Simulation summary

When rhombohedral Cd₂HgZnS₄ [R3m] is calculated with DFT (PBEsol), the c13 is 46.43 GPa, the c33 is 110.4 GPa, the c44 is 16.81 GPa, the polycrystalline Poisson's ratio ν (Hill average) is 0.363, the polycrystalline longitudinal elastic wave velocity v_l is 4.036 km/s and the polycrystalline transverse sound velocity is 1.874 km/s.
We ran r2SCAN meta-GGA on tetragonal RuRhPt₂ [P4/mmm] and found that its c13 is 229.2 GPa, its c33 is 419.1 GPa, its c44 is 168.6 GPa, its polycrystalline Poisson's ratio ν (Hill average) is 0.301, its polycrystalline longitudinal elastic wave velocity v_l is 5.254 km/s and its polycrystalline transverse sound velocity is 2.802 km/s.
When trigonal BaSrCa₂O₂Te₂ [P3m1] is calculated with DFT (PBEsol), the c13 is 33.46 GPa, the c33 is 67.56 GPa, the c44 is 23.49 GPa, the polycrystalline Poisson's ratio ν (Hill average) is 0.329, the polycrystalline longitudinal elastic wave velocity v_l is 3.828 km/s and the polycrystalline transverse sound velocity is 1.931 km/s.
We ran DFT (PBEsol) on trigonal Zn₈Se₅Te₃ [P3m1] and found that its c13 is 33.39 GPa, its c33 is 113.2 GPa, its c44 is 21.36 GPa, its polycrystalline Poisson's ratio ν (Hill average) is 0.305, its polycrystalline longitudinal elastic wave velocity v_l is 4.086 km/s and its polycrystalline transverse sound velocity is 2.163 km/s.
We ran DFT-LDA on tetragonal NbTa₃ [P4/mmm] and found that its c13 is 166.5 GPa, its c33 is 296.7 GPa, its c44 is 58.97 GPa, its polycrystalline Poisson's ratio ν (Hill average) is 0.368, its polycrystalline longitudinal elastic wave velocity v_l is 4.352 km/s and its polycrystalline transverse sound velocity is 1.990 km/s.
When rhombohedral RbBrCl₂ [R-3m] is calculated with HSE06 hybrid DFT, the c13 is 5.19 GPa, the c33 is 27.10 GPa, the c44 is 4.73 GPa, the polycrystalline Poisson's ratio ν (Hill average) is 0.341, the polycrystalline longitudinal elastic wave velocity v_l is 2.251 km/s and the polycrystalline transverse sound velocity is 1.106 km/s.
When Mg2CdZn3Se6 [P3m1] is calculated with DFT (PBEsol), the c13 is 36.99 GPa, the c33 is 100.6 GPa, the c44 is 14.79 GPa, the polycrystalline Poisson's ratio ν (Hill average) is 0.346, the polycrystalline longitudinal elastic wave velocity v_l is 4.143 km/s and the polycrystalline transverse sound velocity is 2.008 km/s.
When rhombohedral BaMgSe₂O₆ [R-3] is calculated with DFT (PBEsol), the c13 is 28.11 GPa, the c33 is 77.41 GPa, the c44 is 14.12 GPa, the polycrystalline Poisson's ratio ν (Hill average) is 0.312, the polycrystalline longitudinal elastic wave velocity v_l is 4.539 km/s and the polycrystalline transverse sound velocity is 2.370 km/s.
We ran DFT (PBEsol) on trigonal TiSi₂C₃ [P3m1] and found that its c13 is 92.09 GPa, its c33 is 422.9 GPa, its c44 is 32.22 GPa and its polycrystalline Poisson's ratio ν (Hill average) is 0.323.
We ran LDA+U on hexagonal AuIrO₂ [P6₃/mmc] and found that its c13 is 190.1 GPa, its c33 is 366.7 GPa, its c44 is 28.33 GPa, its polycrystalline Poisson's ratio ν (Hill average) is 0.401, its polycrystalline longitudinal elastic wave velocity v_l is 4.525 km/s and its polycrystalline transverse sound velocity is 1.841 km/s.
We ran DFT-LDA on trigonal HgP₂ [P-3m1] (remark: doubtful: it relaxed to a cell whose proportions differ from the given one's by over 8%) and found that its c13 is 23.63 GPa, its c33 is 24.10 GPa, its c44 is 1.99 GPa and its polycrystalline Poisson's ratio ν (Hill average) is 0.344.
We ran DFT (PBEsol) on tetragonal Cd₈SeTe₇ [P-42m] and found that its c13 is 36.80 GPa, its c33 is 53.84 GPa, its c44 is 19.98 GPa, its polycrystalline Poisson's ratio ν (Hill average) is 0.349, its polycrystalline longitudinal elastic wave velocity v_l is 3.251 km/s and its polycrystalline transverse sound velocity is 1.564 km/s.
We ran GFN1-xTB (tight binding) on B2NP [I-42d] and found that its c13 is 138.8 GPa, its c33 is 442.6 GPa, its c44 is 242.9 GPa, its polycrystalline Poisson's ratio ν (Hill average) is 0.171, its empirically estimated Vickers hardness is 30.98 GPa and its polycrystalline longitudinal elastic wave velocity v_l is 12.74 km/s.
We ran HSE06 hybrid DFT on rhombohedral RbTlSn₂Cl₆ [R3] and found that its c13 is 2.41 GPa, its c33 is 3.94 GPa, its c44 is 2.55 GPa, its polycrystalline Poisson's ratio ν (Hill average) is 0.289, its polycrystalline longitudinal elastic wave velocity v_l is 1.476 km/s and its polycrystalline transverse sound velocity is 0.804 km/s.
When Ga2Al3P2Sb3 [R3m] is calculated with DFT (PBEsol), the c13 is 32.48 GPa, the c33 is 128.1 GPa, the c44 is 30.04 GPa, the polycrystalline Poisson's ratio ν (Hill average) is 0.264, the empirically estimated Vickers hardness is 5.323 GPa and the polycrystalline longitudinal elastic wave velocity v_l is 5.080 km/s.
We ran DFT (PBEsol) on tetragonal Al₄PAs₃ [P-4m2] and found that its c13 is 57.33 GPa, its c33 is 112.1 GPa, its c44 is 53.04 GPa, its polycrystalline Poisson's ratio ν (Hill average) is 0.271, its empirically estimated Vickers hardness is 6.176 GPa and its polycrystalline longitudinal elastic wave velocity v_l is 6.202 km/s.
When WMoRh2 [I4/mmm] is calculated with DFT (PBEsol), the c13 is 208.3 GPa, the c33 is 517.7 GPa, the c44 is 206.0 GPa, the Drude ħω_p (rms average over x, y and z) is 7.185 eV, the ω_p (basal plane) is 7.325 eV and the Drude ħω_p (c-axis component) is 6.895 eV.
We ran DFT (PBEsol) on Pb4CaTe5 [I4/mmm] and found that its c13 is 6.60 GPa, its c33 is 118.6 GPa, its c44 is 13.79 GPa, its polycrystalline Poisson's ratio ν (Hill average) is 0.255, its polycrystalline longitudinal elastic wave velocity v_l is 3.219 km/s and its polycrystalline transverse sound velocity is 1.846 km/s.
When tetragonal Cd₄SSe₂Te [P-4m2] is calculated with DFT (PBEsol), the c13 is 44.88 GPa, the c33 is 60.46 GPa, the c44 is 21.40 GPa, the polycrystalline Poisson's ratio ν (Hill average) is 0.364, the polycrystalline longitudinal elastic wave velocity v_l is 3.583 km/s and the polycrystalline transverse sound velocity is 1.659 km/s.
We ran DFT (PBEsol) on trigonal Mg₂CdZn₃S₆ [P3m1] and found that its c13 is 45.17 GPa, its c33 is 120.9 GPa, its c44 is 17.81 GPa, its polycrystalline Poisson's ratio ν (Hill average) is 0.347, its polycrystalline longitudinal elastic wave velocity v_l is 5.203 km/s and its polycrystalline transverse sound velocity is 2.521 km/s.
When rhombohedral Li₂CdPbBr₆ [R3] is calculated with DFT (PBEsol), the c13 is 17.72 GPa, the c33 is 37.00 GPa, the c44 is 10.74 GPa, the polycrystalline Poisson's ratio ν (Hill average) is 0.327, the polycrystalline longitudinal elastic wave velocity v_l is 2.762 km/s and the polycrystalline transverse sound velocity is 1.400 km/s.
We ran HSE06 hybrid DFT on hexagonal TaPdCu [P-6m2] and found that its c13 is 98.54 GPa, its c33 is 425.3 GPa, its c44 is 36.53 GPa, its polycrystalline Poisson's ratio ν (Hill average) is 0.357, its polycrystalline longitudinal elastic wave velocity v_l is 4.649 km/s and its polycrystalline transverse sound velocity is 2.194 km/s.
We ran HSE06 hybrid DFT on rhombohedral In₆Si₅ [R-3c] and found that its c13 is 35.65 GPa, its c33 is 130.0 GPa, its c44 is 38.55 GPa, its polycrystalline Poisson's ratio ν (Hill average) is 0.244, its polycrystalline longitudinal elastic wave velocity v_l is 4.670 km/s and its polycrystalline transverse sound velocity is 2.718 km/s.
When tetragonal Hf₂MnFeRu₄ [I4/mmm] is calculated with DFT (PBEsol), the c13 is 166.3 GPa, the c33 is 331.8 GPa, the c44 is 121.0 GPa, the largest single-site spin moment (m_max) is 3.281 μB, the polycrystalline Poisson's ratio ν (Hill average) is 0.293 and the polycrystalline longitudinal elastic wave velocity v_l is 5.388 km/s.